Computed values

With r²SCAN, we obtain for the (11-20) 15R-zinc sulphide surface (top layer ZnS, then ZnS) a mean in-plane tensile surface stress of 0.2 N/m.

Calculations on the (010) surface of La3Ni4Ga2 (space group C2/m) (ending in La3Ni4Ga2 over La3Ni4Ga2) with r²SCAN yield a mean in-plane tensile surface stress of 2.0 N/m.

With r²SCAN+rVV10, we obtain for the (11-1) surface of CsSnSe3 (space group P-1) (ending in Se over Se and SnSe) a mean in-plane tensile surface stress of 0.3 N/m.

Calculations on the (103) CaNi2As2 surface (space group I4/mmm, No. 139) (top layer Ni, then As) with r²SCAN yield a mean in-plane tensile surface stress of 1.3 N/m.